Computed values

Calculations on CaCu5-type GdCo5 (-4.5% strain applied along the [0001] axis) with PBE yield a net spin moment of 2.36 Bohr magnetons per atom. Measurements on unstrained GdCo5 (CaCu5 type, P6/mmm) find a saturation moment per atom of 0.217 μB (1.4 K).

With PET-OMat-S (machine-learned potential), we obtain for delafossite PdCoO2 (space group R-3m) (-1.5% uniaxial strain along [11-20]) a total energy per atom referenced to zero strain of 1.801 meV atom⁻¹ and a uniaxial tensile stress (negative in compression) of -3.587 GPa.

With PBEsol, we obtain for cubic ordered Al0.25Ga0.75P (space group P-43m, no. 215) (+2.4% biaxial strain parallel to (001)) a crystal density of 3.613 g/cc, an average nearest-neighbor distance ⟨dNN⟩ of 2.377 angstrom, a minimum first-shell distance around P of 2.376 angstrom, a maximum first-shell bond length around phosphorus of 2.380 angstrom and a strain perpendicular to the (001) plane of -2.282 %.

Calculations on monoclinic MgHgZnTe3 (space group Cm, no. 8) with AM05 (remark: doubtful: it includes the strain energy of another functional's geometry) yield a ΔEf of -0.44 eV/atom.